Simulation summary

Q: What does LAK on r2SCAN geometries give for an O atom (bonded to 1 In, 1 Ga and 1 Zn; 2.47 Å from the defect) at interstitial H (charge -1; as H on metal; nearest metals Zn at 1.6 Å, Ga at 1.7 Å, Zn at 3.0 Å, Ga at 3.2 Å and In at 3.3 Å) in amorphous InGaZnO4 (cooled at 3 K/ps) (remark: such values missed their lab check; a learned potential made the glass; usually not the lowest form at this charge)?
A: The C_Q(¹⁷O) is 2.83 MHz.

Task: estimate the HSE06 on r2SCAN geometries result for an O atom (bonded to 1 In and 3 Zn; 3.75 Å from the defect) at an O vacancy (charge +2; the missing O was bonded to 1 In and 3 Zn; nearest metals Zn at 1.8 Å, In at 2.5 Å, Zn at 2.5 Å, Zn at 2.6 Å and In at 3.3 Å) in In-Zn-O in the amorphous phase (In:Zn at. ratio 1:2) (remark: such values missed their lab check; a learned potential made the glass; includes a lasting rearrangement of the glass).
Answer: C_Q(¹⁷O) -1.93 MHz

Task: estimate the HSE06 on r2SCAN geometries result for an O atom (bonded to 2 Ga and 1 Zn; 3.64 Å from the defect) at interstitial H (charge +1; as a hydroxyl; nearest metals Ga at 2.5 Å, Zn at 2.6 Å, Ga at 3.2 Å, Zn at 3.3 Å and Ga at 3.3 Å) in amorphous Ga-Zn oxide (Ga:Zn = 2:1) (remark: such values missed their lab check; a learned potential made the glass; includes a lasting rearrangement of the glass).
Answer: C_Q(¹⁷O) 4.45 MHz

Q: What does DFT (r2SCAN) give for an O atom (bonded to 4 In at 2.19 to 2.29 Å) in In-Zn-O in the amorphous phase (In:Zn at. ratio 2:1) (defect-free, quenched sample 7) (remark: such values missed their lab check; a learned potential made the glass)?
A: The C_Q(¹⁷O) is -1.98 MHz and the electric-field-gradient (EFG) asymmetry η is 0.84.

Q: What does HSE06 on r2SCAN geometries give for an O atom (bonded to 3 In; 2.97 Å from the defect) at an O vacancy (charge 0; the missing O was bonded to 1 In, 1 Ga and 1 Zn; nearest metals Zn at 1.5 Å, Ga at 1.7 Å, In at 2.5 Å, In at 3.1 Å and Ga at 3.4 Å) in amorphous 3:2:1 indium-gallium-zinc oxide (remark: such values missed their lab check; a learned potential made the glass)?
A: The C_Q(¹⁷O) is 5.86 MHz.

Task: estimate the DFT (r2SCAN) result for an O atom (bonded to 1 Ga and 2 Zn; 2.83 Å from the defect) at an O vacancy holding one H (charge -1; as H on metal; the missing O was bonded to 1 Ga and 3 Zn; nearest metals Ga at 1.8 Å, Zn at 1.9 Å, Zn at 2.5 Å, Zn at 2.9 Å and Zn at 3.3 Å) in amorphous 2:1:3 indium-gallium-zinc oxide (remark: such values missed their lab check; a learned potential made the glass; it may ionize in a larger cell; metals trap two of the electrons, and in HSE06 such forms are almost never as stable as charge +1).
Answer: C_Q(¹⁷O) 3.84 MHz and electric-field-gradient (EFG) asymmetry η 0.53

Task: estimate the LAK on r2SCAN geometries result for an O atom (bonded to 1 In and 2 Zn; to 1 In and 3 Zn without the defect; 1.85 Å from the defect) at an O vacancy (charge +2; the missing O was bonded to 2 Ga and 1 Zn; nearest metals Ga at 1.8 Å, Zn at 1.9 Å, Ga at 2.7 Å, In at 3.1 Å and Zn at 3.1 Å) in amorphous 1:3:6 indium-gallium-zinc oxide (remark: such values missed their lab check; a learned potential made the glass).
Answer: C_Q(¹⁷O) 4.00 MHz

Task: estimate the DFT (r2SCAN) result for an O atom (bonded to 3 In; 3.03 Å from the defect) at interstitial H (charge -1; as H on metal; nearest metals In at 1.9 Å, In at 2.0 Å, In at 2.8 Å, In at 3.0 Å and In at 3.3 Å) in glassy In₂O₃ (remark: such values missed their lab check; a learned potential made the glass; usually not the lowest form at this charge).
Answer: C_Q(¹⁷O) 5.36 MHz and electric-field-gradient (EFG) asymmetry η 0.28

Q: What does DFT (r2SCAN) give for an O atom (bonded to 2 Ga and 1 Zn at 1.82 to 2.26 Å) in Ga-Zn-O in the amorphous phase (Ga:Zn at. ratio 5:1) (defect-free, quenched sample 5) (remark: such values missed their lab check; a learned potential made the glass; the sign means little, as η is near 1)?
A: The C_Q(¹⁷O) is 3.08 MHz and the electric-field-gradient (EFG) asymmetry η is 0.98.

Task: estimate the HSE06 on r2SCAN geometries result for an O atom (bonded to 1 Ga and 3 Zn at 1.91 to 2.21 Å) in amorphous Ga-Zn oxide (Ga:Zn = 1:2) (defect-free, quenched sample 5) (remark: such values missed their lab check; a learned potential made the glass).
Answer: C_Q(¹⁷O) 3.52 MHz

Q: What does HSE06 on r2SCAN geometries give for an O atom (bonded to 3 In and 1 Ga at 1.98 to 2.29 Å) in amorphous In-Ga-Zn oxide (In:Ga:Zn = 2:3:1) (defect-free, quenched sample 4) (remark: such values missed their lab check; a learned potential made the glass)?
A: The C_Q(¹⁷O) is -0.83 MHz.

Q: What does DFT (r2SCAN) give for an O atom (bonded to 1 In, 1 Ga and 1 Zn; 3.40 Å from the defect) at interstitial H (charge -1; as H on metal; nearest metals In at 1.9 Å, Ga at 1.9 Å, Zn at 2.6 Å, Ga at 2.8 Å and Zn at 3.1 Å) in amorphous 1:4:1 indium-gallium-zinc oxide (remark: such values missed their lab check; a learned potential made the glass; usually not the lowest form at this charge; includes a lasting rearrangement of the glass)?
A: The C_Q(¹⁷O) is 5.67 MHz and the electric-field-gradient (EFG) asymmetry η is 0.27.

Task: estimate the LAK on r2SCAN geometries result for an O atom (bonded to 3 In and 1 Ga; 2.78 Å from the defect) at an O vacancy with one H 4.0 Å away (charge -1; as H on metal; the missing O was bonded to 2 In and 2 Zn; the metals nearest to the vacant site are Ga at 1.6 Å, In at 1.6 Å, Zn at 2.1 Å, Ga at 3.2 Å and Zn at 3.4 Å) in amorphous In-Ga-Zn oxide (In:Ga:Zn = 3:1:1) (remark: such values missed their lab check; a learned potential made the glass; it may ionize in a larger cell; metals trap two of the electrons, and in HSE06 such forms are almost never as stable as charge +1; the sign means little, as η is near 1).
Answer: C_Q(¹⁷O) -1.16 MHz

Q: What does LAK on r2SCAN geometries give for an O atom (bonded to 2 In and 2 Ga; 3.39 Å from the defect) at an O vacancy with one H 3.5 Å away (charge -1; as H on metal; the missing O was bonded to 2 In and 1 Zn; the metals nearest to the vacant site are In at 1.6 Å, Zn at 1.7 Å, Zn at 1.8 Å, In at 3.6 Å and Zn at 4.0 Å) in amorphous 2:1:2 indium-gallium-zinc oxide (remark: such values missed their lab check; a learned potential made the glass; metals trap two of the electrons, and in HSE06 such forms are almost never as stable as charge +1)?
A: The C_Q(¹⁷O) is 1.55 MHz.

Task: estimate the LAK on r2SCAN geometries result for an O atom (bonded to 1 In and 3 Ga; to 3 Ga without the defect; 2.60 Å from the defect) at interstitial H (charge -1; as H on metal; nearest metals In at 1.9 Å, In at 1.9 Å, Ga at 2.3 Å, In at 3.2 Å and Ga at 3.3 Å) in amorphous In-Ga oxide (In:Ga = 2:1) (remark: such values missed their lab check; a learned potential made the glass; usually not the lowest form at this charge).
Answer: C_Q(¹⁷O) 3.29 MHz

Task: estimate the DFT (r2SCAN) result for an O atom (bonded to 3 In and 1 Ga; 3.28 Å from the defect) at interstitial H (charge +1; as a hydroxyl; nearest metals Ga at 2.3 Å, In at 2.6 Å, In at 2.6 Å, Ga at 2.7 Å and Ga at 2.7 Å) in amorphous In-Ga oxide (In:Ga = 1:2) (remark: such values missed their lab check; a learned potential made the glass).
Answer: C_Q(¹⁷O) -2.44 MHz and electric-field-gradient (EFG) asymmetry η 0.85

Task: estimate the HSE06 on r2SCAN geometries result for an O atom (neighbours Ga at 1.83 Å (which has 5 O), Ga at 1.89 Å (4 O), Ga at 1.94 Å (5 O); 3.16 Å from the defect) at an O vacancy holding one H (charge +1; as H on metal; the missing O was bonded to 3 Ga; nearest metals Ga at 1.7 Å, Ga at 2.1 Å, Ga at 2.3 Å, Ga at 3.3 Å and Ga at 3.3 Å) in amorphous Ga2O3 (remark: such values missed their lab check; a learned potential made the glass).
Answer: C_Q(¹⁷O) 5.89 MHz and electric-field-gradient (EFG) asymmetry η 0.27

Task: estimate the DFT (r2SCAN) result for an O atom (bonded to 1 Ga and 3 Zn; 3.00 Å from the defect) at an O vacancy with one H 4.0 Å away (charge -1; as H on metal; the missing O was bonded to 2 Ga and 2 Zn; the metals nearest to the vacant site are Ga at 1.3 Å, Zn at 1.8 Å, Zn at 2.1 Å, Zn at 3.2 Å and Zn at 3.4 Å) in amorphous Ga-Zn oxide (Ga:Zn = 1:1) (remark: such values missed their lab check; a learned potential made the glass; metals trap two of the electrons).
Answer: C_Q(¹⁷O) 3.73 MHz and electric-field-gradient (EFG) asymmetry η 0.62

Task: estimate the DFT (r2SCAN) result for an O atom (bonded to 2 In and 1 Zn; 3.39 Å from the defect) at two interstitial H from a split H2 (charge 0; as one H on metal and a hydroxyl; the metals nearest to either H are Zn at 1.7 Å, Zn at 1.8 Å, In at 2.7 Å, Zn at 2.7 Å and Zn at 2.7 Å) in amorphous 5:1:6 indium-gallium-zinc oxide (remark: such values missed their lab check; a learned potential made the glass).
Answer: C_Q(¹⁷O) 5.44 MHz and electric-field-gradient (EFG) asymmetry η 0.35

Q: What does DFT (r2SCAN) give for an O atom (bonded to 2 Ga at 1.78 to 1.79 Å) in In-Ga-O in the amorphous phase (In:Ga at. ratio 1:5) (defect-free, quenched sample 6) (remark: such values missed their lab check; a learned potential made the glass)?
A: The C_Q(¹⁷O) is -4.86 MHz and the electric-field-gradient (EFG) asymmetry η is 0.86.

Q: What does DFT (r2SCAN) give for an O atom (bonded to 4 In at 2.16 to 2.28 Å) in In-Ga-O in the amorphous phase (In:Ga at. ratio 3:1) (defect-free, quenched sample 8) (remark: such values missed their lab check; a learned potential made the glass)?
A: The C_Q(¹⁷O) is 3.54 MHz and the electric-field-gradient (EFG) asymmetry η is 0.23.